| compound | system | theory | remark | shortest Ru-Ru bond distance [angstrom] | largest bond length d(Ru–Ru) [angstrom] | ruthenium–chlorine bond distance to the adsorbate [angstrom] |
|---|---|---|---|---|---|---|
| Ru(0001), with a quarter layer of O in hcp hollows (2×2) | surface Ru atom (bonded to 9 Ru, and to Cl of the adsorbate; 1.2 Å below the adsorbate-free surface's top heavy atom) beside intact adsorbed BCl3, coverage 0.99 per nm² | r²SCAN+rVV10 | at best metastable, as a reacted form is lower | 2.58 | 2.72 | 2.52 |